DFT results

With AM05, we obtain for rhombohedral InAlNSb (space group No. 160) a mean density of states in a window of roughly ±0.2 eV centred on E<sub>F</sub> of 0.232 states/eV per atom.

Calculations on cubic MnTe (space group No. 225) (biaxial ε<sub>∥</sub> = +1%, (111) plane) with HSE06 hybrid DFT (remark: not the ground state) yield a calculated bandgap energy of 0.00 eV. Experiment gives unstrained MnTe (B8, P63/mmc) an optical gap of 1.3 eV.

With r2SCAN meta-GGA, we obtain for tetragonal TiRuIrAl (space group No. 99) ([001] axis strained uniaxially by -1.5%) a mean atomic volume of 13.9 A^3/atom.

Calculations on orthorhombic ordered MgSn<sub>0.5</sub>Si<sub>0.5</sub>N<sub>2</sub> (space group No. 39) with HSE06 hybrid DFT yield a calculated bandgap energy of 2.69 eV.